Simulation summary

Task: estimate the PBEsol result for Ge substituting for Ga in In3GaAs4 in P3m1 (1 in 4) (remark: doubtful: the moment doesn't fit the electron count, so bands are partly filled on this k-mesh).
Answer: net spin magnetic moment per cell 0.660 Bohr magnetons and maximum spin magnetic moment on a single atom 0.103 Bohr magnetons

Task: estimate the AK13 result for a neutral Sb vacancy in In4P3Sb in Pmm2 (32-atom cell).
Answer: net spin magnetic moment per cell 1 Bohr magnetons and maximum spin magnetic moment on a single atom 0.133 Bohr magnetons

Q: What does r2SCAN give for a neutral Ta vacancy (site 1 of 2) in LuScTa2O8 in P2 (24-atom cell)?
A: The net spin magnetic moment per cell is 1 Bohr magnetons and the maximum spin magnetic moment on a single atom is 0.218 Bohr magnetons.

Task: estimate the r2SCAN result for a boron-on-silicon substitution (B_{Si}) in trigonal ZrHf2SiC4 in P3m1, no. 156 (1 in 4).
Answer: net spin magnetic moment per cell 1 Bohr magnetons and maximum spin magnetic moment on a single atom 0.348 Bohr magnetons

Task: estimate the r2SCAN+D4 result for a cadmium-on-indium substitution (Cd_{In}) (4-fold site) in rhombohedral In4ZnMgO8 in R3m, no. 160 (25% Cd).
Answer: net spin magnetic moment per cell 1 Bohr magnetons and maximum spin magnetic moment on a single atom 0.155 Bohr magnetons

Q: What does r2SCAN give for a neutral F interstitial in CdHgZnS3 in P3m1 (24-atom cell) (remark: doubtful)?
A: The net spin magnetic moment per cell is 0.481 Bohr magnetons and the maximum spin magnetic moment on a single atom is 0.042 Bohr magnetons.

Task: estimate the PBEsol+D3(BJ) result for Se substituting for Cl (6-fold site) in Cs2InCl5 in P4/mmm (1 in 20).
Answer: net spin magnetic moment per cell 1 Bohr magnetons and maximum spin magnetic moment on a single atom 0.788 Bohr magnetons

Q: What does PBEsol give for a rubidium-on-barium substitution (Rb_{Ba}) (6-fold site) in monoclinic TiBa2O4 (1 in 8)?
A: The net spin magnetic moment per cell is 1 Bohr magnetons and the maximum spin magnetic moment on a single atom is 0.376 Bohr magnetons.